HISS predicts that near-interfacial O_i defect in an a-HfO₂/a-InGa₃Zn₂O₈ stack (depth 2.5 Å in a-HfO₂ from interface 1, q = +2: 2 Hf and 1 O neighbours, q = -2: 3 Hf and 1 Zn neighbours) (remark: one site in one model; a metastable level in HSE06; the defect moves or rebonds away from this site; its depth differs with its charge; the same calculation in HSE06 missed its lab check) has a transition level above valence band of amorphous InGa3Zn2O8 (+2/+1) of 1.99 eV.
HSE06 gives Ga_Al near the a-Al₂O₃/a-InGa₃Zn₂O₈ interface (0.3 Å from interface 2 in a-Al₂O₃, coordinated by 4 O) (remark: one site in one model; a metastable level; the glass itself may hold the carrier; this method missed its lab check) a transition level above valence band of amorphous InGa3Zn2O8 (+1/0) of 0.83 eV, a transition level below conduction band of amorphous InGa3Zn2O8 (+1/0) of 2.03 eV, a transition level above valence band of amorphous Al2O3 (+1/0) of 0.46 eV and a transition level below conduction band of amorphous Al2O3 (+1/0) of 4.98 eV.